Task: estimate the PBE result for K4MgSb2 (space group R-3m).
Answer: E_form -0.42 eV atom⁻¹

Q: What does r2SCAN+rVV10 give for cubic Cs2NaInI6 (space group Fm-3m)?
A: The E_form is -1.26 eV atom⁻¹.

Q: What does r2SCAN give for orthorhombic Pd2GaSb (space group Pmn2_1)?
A: The E_form is -0.51 eV atom⁻¹.

Q: What does r2SCAN+U give for rhombohedral CaLaCoAlO6 (space group R3)?
A: The E_form is -2.79 eV atom⁻¹.

Task: estimate the r2SCAN+rVV10 result for tetragonal CdPdCl4 (space group P-42_1m).
Answer: E_form -1.00 eV atom⁻¹

Q: What does r2SCAN give for orthorhombic UCoSi (space group Pnma)?
A: The E_form is -0.46 eV atom⁻¹.

Q: What does r2SCAN+rVV10 give for tetragonal MgCoB (space group P4/nmm)?
A: The E_form is -0.15 eV atom⁻¹.

Q: What does r2SCAN+D4 give for monoclinic CH3OSCl (space group P2_1/c)?
A: The E_form is -0.42 eV atom⁻¹.

Q: What does r2SCAN give for PmYO3 (space group Cm)?
A: The E_form is -3.76 eV atom⁻¹.

Q: What does PBE give for monoclinic V2Si2O7 (space group C2/m)?
A: The E_form is -2.42 eV atom⁻¹.

Q: What does r2SCAN+U give for monoclinic CoMn2F6 (space group C2/c)?
A: The E_form is -2.73 eV atom⁻¹.

Task: estimate the r2SCAN+U result for monoclinic RbV3O6 (space group P2_1/c).
Answer: E_form -2.42 eV atom⁻¹

Task: estimate the r2SCAN result for LiSr2IrO6 (space group I4/m).
Answer: E_form -2.02 eV atom⁻¹

Q: What does r2SCAN+U give for CuCoMnF6 (space group C2/c)?
A: The E_form is -2.33 eV atom⁻¹.

Task: estimate the r2SCAN+rVV10 result for tetragonal CsLi2BP2 (space group I4/mmm).
Answer: E_form -0.60 eV atom⁻¹

Task: estimate the PBE result for anti-K2NiF4-type Ba4As2O.
Answer: E_form -1.53 eV atom⁻¹

Q: What does PBE give for ScHfTi (space group P-6m2)?
A: The E_form is 0.08 eV atom⁻¹.

Task: estimate the r2SCAN0 result for CsPF6 (space group P63/mmc).
Answer: E_form -3.14 eV atom⁻¹
In experiments on CsPF6 (Fm-3m), the formation enthalpy is -2379 kJ/mol, or -3.082 eV/atom (298 K).

Task: estimate the PBE result for rhombohedral CuFeF6 (space group R-3).
Answer: E_form -1.82 eV atom⁻¹

Q: What does r2SCAN give for Ca2Pd3Ge (space group R-3m)?
A: The E_form is -0.81 eV atom⁻¹.

Q: What does r2SCAN+U+rVV10 give for orthorhombic WOBr2 (space group Immm)?
A: The E_form is -1.09 eV atom⁻¹.
Measurements on WOBr2 (phase not stated) find a formation enthalpy of -557.3 kJ/mol (single crystal).

Q: What does r2SCAN give for Cr2TaWO8 (space group Cmmm)?
A: The E_form is -2.55 eV atom⁻¹.

Task: estimate the rev-vdW-DF2 result for tetragonal K2PtBr4 (space group P4/mmm).
Answer: E_form -1.13 eV atom⁻¹
As measured, it has a formation enthalpy of -920.5 kJ/mol, or -1.363 eV/atom (single crystal, 298 K).

Task: estimate the r2SCAN+rVV10 result for orthorhombic CsPd2P2 (space group Pnma) (spin-unpolarized).
Answer: E_form -0.58 eV atom⁻¹